Computed values

Sc₆RhSb₂ (P6̄2m, hexagonal) by DFT-r2SCAN → states at the Fermi level per eV per atom of its element (Sc 3d) 0.68, states at the Fermi level per eV per atom of its element (Rh 4d) 0.19, states at the Fermi level per eV per atom of its element (Sb 5s) 0.009, states at the Fermi level per eV per atom of its element (Sb 5p) 0.060
HfPd₅Sb (P4/mmm, tetragonal) by DFT-r2SCAN → states at the Fermi level per eV per atom of its element (Hf 5d) 0.29, states at the Fermi level per eV per atom of its element (Pd 4d) 0.17, states at the Fermi level per eV per atom of its element (Sb 5s) 0.11, states at the Fermi level per eV per atom of its element (Sb 5p) 0.43
YPd3Ge2 (C2/m) by DFT-r2SCAN → states at the Fermi level per eV per atom of its element (Y 4d) 0.61, states at the Fermi level per eV per atom of its element (Pd 4d) 0.30, states at the Fermi level per eV per atom of its element (Ge 4s) 0.034, states at the Fermi level per eV per atom of its element (Ge 4p) 0.47
Gd₂Mo₂C₃ (C2/m, monoclinic) by DFT-r2SCAN → states at the Fermi level per eV per atom of its element (Gd 5d) 0.20, states at the Fermi level per eV per atom of its element (Gd 4f) 0.022, states at the Fermi level per eV per atom of its element (Mo 4d) 0.41, states at the Fermi level per eV per atom of its element (C 2p) 0.087
AgPuTiS₄ (Imma, orthorhombic) by DFT-r2SCAN → states at the Fermi level per eV per atom of its element (Ag 4d) 0.010, states at the Fermi level per eV per atom of its element (Pu 6d) 0.044, states at the Fermi level per eV per atom of its element (Pu 5f) 2.25, states at the Fermi level per eV per atom of its element (Ti 3d) 0.48, states at the Fermi level per eV per atom of its element (S 3p) 0.030
Ca5AgZn2 (I4/mcm) by DFT-r2SCAN → states at the Fermi level per eV per atom of its element (Ca 3d) 0.70, states at the Fermi level per eV per atom of its element (Ag 4d) 0.027, states at the Fermi level per eV per atom of its element (Zn 3d) 0.007
LaPd₂In (Pmma, orthorhombic) by DFT-r2SCAN → states at the Fermi level per eV per atom of its element (La 5d) 0.55, states at the Fermi level per eV per atom of its element (La 4f) 0.063, states at the Fermi level per eV per atom of its element (Pd 4d) 0.12, states at the Fermi level per eV per atom of its element (In 5s) 0.048, states at the Fermi level per eV per atom of its element (In 5p) 0.34
BaAu3Al4 (P4/mmm) by DFT-r2SCAN → states at the Fermi level per eV per atom of its element (Ba 5d) 0.56, states at the Fermi level per eV per atom of its element (Au 5d) 0.079, states at the Fermi level per eV per atom of its element (Al 3p) 0.38
CaMg2Pt (Pnma) by DFT-r2SCAN → states at the Fermi level per eV per atom of its element (Ca 3d) 0.52, states at the Fermi level per eV per atom of its element (Pt 5d) 0.15
SrNiHf₂N₄ (Cmcm, orthorhombic) by DFT-r2SCAN → states at the Fermi level per eV per atom of its element (Sr 4d) 0.033, states at the Fermi level per eV per atom of its element (Ni 3d) 0.47, states at the Fermi level per eV per atom of its element (Hf 5d) 0.043, states at the Fermi level per eV per atom of its element (N 2p) 0.091
SrHfTe3 (Pnma) by r²SCAN+rVV10 → states at the Fermi level per eV per atom of its element (Sr 4d) 0.010, states at the Fermi level per eV per atom of its element (Hf 5d) 0.048, states at the Fermi level per eV per atom of its element (Te 5s) 0.00, states at the Fermi level per eV per atom of its element (Te 5p) 0.021
Ba₄NbAs₄ (P4₂/nmc, tetragonal) by r²SCAN+rVV10 → states at the Fermi level per eV per atom of its element (Ba 5d) 0.53, states at the Fermi level per eV per atom of its element (Nb 4d) 0.73, states at the Fermi level per eV per atom of its element (As 4s) 0.010, states at the Fermi level per eV per atom of its element (As 4p) 0.094